crystal; space group; theory; result
Ba2InSnO6; Fm-3m; r²SCAN; "5s-projected electron count per Sn site in the occupied bands 0.6; occupied Sn 5s band center relative to the Fermi level -6.06 eV; 5p-projected electron count per Sn site in the occupied bands 0.9; occupied Sn 5p band center relative to the Fermi level -3.39 eV; 2p-projected electron count per O site in the occupied bands 5.1; occupied O 2p band center relative to the Fermi level -1.46 eV"
PtAgF6; #15; r²SCAN; "4d-projected electron count per Ag site in the occupied bands 9.4; occupied Ag 4d band center relative to the valence band maximum -2.34 eV; 5d-projected electron count per Pt site in the occupied bands 7.3; occupied Pt 5d band center relative to the valence band maximum -3.69 eV; 2p-projected electron count per F site in the occupied bands 5.5; occupied F 2p band center relative to the valence band maximum -3.84 eV"
GdY3Ag4; P4/mmm; r²SCAN; "4d-projected electron count per Ag site in the occupied bands 9.7; occupied Ag 4d band center relative to the Fermi level -5.21 eV"
Pd5Zn2Sb; Fmm2; r²SCAN; "5p-projected electron count per Sb site in the occupied bands 3.3; occupied Sb 5p band center relative to the Fermi level -5.05 eV"
Zn3BaAs3; #223; r²SCAN; "5p-projected electron count per Ba site in the occupied bands 6.0; occupied Ba 5p band center relative to the Fermi level -14.61 eV; 3d-projected electron count per Zn site in the occupied bands 10; occupied Zn 3d band center relative to the Fermi level -7.41 eV; 4s-projected electron count per As site in the occupied bands 1.8; occupied As 4s band center relative to the Fermi level -10.95 eV"
EuSiF6; #166; r²SCAN; "2p-projected electron count per F site in the occupied bands 5.3; occupied F 2p band center relative to the valence band maximum -8.32 eV"
IrCaNaH6; #216; r²SCAN; "5d-projected electron count per Ir site in the occupied bands 8.2; occupied Ir 5d band center relative to the valence band maximum -1.02 eV; 1s-projected electron count per H site in the occupied bands 1.3; occupied H 1s band center relative to the valence band maximum -2.12 eV"
InSrRbCl6; #163; r2SCAN+rVV10; "4p-projected electron count per Rb site in the occupied bands 6.0; occupied Rb 4p band center relative to the valence band maximum -8.01 eV; 5s-projected electron count per In site in the occupied bands 0.8; occupied In 5s band center relative to the valence band maximum -5.52 eV; 5p-projected electron count per In site in the occupied bands 1.4; 3p-projected electron count per Cl site in the occupied bands 5.6"